When an interstitial hydrogen atom (Hᵢ) in MgZn₂(AsO₄)₂ (space group No. 14) is calculated with HSE06, the transition level above valence band (+1/-1) is 3.83 eV and the transition level below conduction band (+1/-1) is 1.06 eV. We ran r2SCAN+rVV10 on a random alloy of Ba0.762Ca2.238SnO (space group Pm-3m) and found that its mixing energy is 63.8 meV/atom, its interaction parameter is 0.561 eV per shared site, its density is 4.41 g/cm³ and its volume above Vegard's law is 1.5 %. When a lithium-for-strontium substitution (Li(Sr)) in Sr₂Sb₂O₂Se₃ (space group No. 12) (under the most favorable growth conditions for the defect) is calculated with r2SCAN with HSE06 band edges (remark: By its imaginary polar vibration the perfect crystal would distort at 0 K, and these numbers are for the undistorted form), the formation energy with Fermi level in mid gap is -0.17 eV. We ran r2SCAN+rVV10 with HSE06 band edges on Ta on Hf's site in HfS2 (space group R-3m) (in the growth that favours it most) (remark: further charges may be stable) and found that its formation energy with Fermi level at valence band top (charge +1) is -0.78 eV. We ran HSE06 on interstitial Cl in Na3DyCl6 (space group P21/c) (remark: 4f levels left out) and found that its transition level above valence band (+1/-1) is 1.81 eV and its transition level below conduction band (+1/-1) is 4.95 eV. When Sc as a dilute alloying solute in B27 TiSi is calculated with r2SCAN (remark: it replaces Ti), the heat of solution at saturation is 0.39 eV and the change of volume is 5.8 Å³ per solute atom. When the Mn₂CoGe (011) surface (space group No. 44) (outermost layer a half layer of Mn, subsurface Mn and Co) is calculated with r2SCAN, the work function is 3.8 eV. When the Y₂IrIn₈ (113) surface (space group No. 123) (outermost layer 2 In, subsurface YIn) is calculated with r2SCAN, the surface energy is 0.8 J/m2. When the stannite Ag₂CdGeSe₄ (103) surface (outermost layer Se, subsurface Ge and, on the other side, outermost layer Ag, subsurface Se) is calculated with r2SCAN+rVV10, the mean surface energy is 0.45 J/m² and the mean tensile surface stress averaged over directions is 0.4 N/m. When a phosphorus vacancy defect (v(P)) in Li₄SrP₂ (space group No. 166) is calculated with r2SCAN with HSE06 band edges (remark: further charges may be stable), the transition level above valence band (+2/+1) is 0.53 eV, the transition level below conduction band (+2/+1) is 1.12 eV, the transition level above valence band (+1/0) is 1.62 eV and the transition level below conduction band (+1/0) is 0.03 eV. When N on S's site in InS (space group R3m) (site 3a at 0 0 0.29) is calculated with r2SCAN+rVV10 with HSE06 band edges, the unpaired electrons (charge 0) is 1 and the unpaired electrons (charge -1) is 0.00. We ran r2SCAN on the Ca₃Cu₂Zn₂P₄ (01-13) surface (space group No. 164) (outermost layer Zn, subsurface P) and found that its surface energy is 0.8 J/m2. When a fluorine-for-oxygen substitution (F(O)) in InTa(PO₄)₂(SO₄) (space group No. 9) (4a (0.49, 0.4, 0.68)) is calculated with r2SCAN with HSE06 band edges (remark: further charges may be stable), the transition level above valence band (+1/0) is 3.64 eV and the transition level below conduction band (+1/0) is 1.40 eV. We ran r2SCAN+rVV10 with HSE06 band edges on a gallium-for-germanium substitution (Ga(Ge)) in GeS (space group No. 11) (remark: The perfect crystal gains by a distortion that a defect or a carrier set off in another calculation, so it is probably unstable at 0 K, and these numbers are for the undistorted form) and found that its unpaired electrons (charge 0) is 1 and its unpaired electrons (charge -1) is 0.00. When Mg on In's site in Ag2InAlO4 (space group P-3m1) is calculated with r2SCAN with HSE06 band edges, the unpaired electrons (charge 0) is 1 and the unpaired electrons (charge -1) is 0.00. When the Nb₂O₃ (21-34) surface (space group No. 148) (outermost layer Nb₂O₃, subsurface Nb₂O₃, from the bulk band edges) is calculated with HSE06, the ionization energy is 3.2 eV.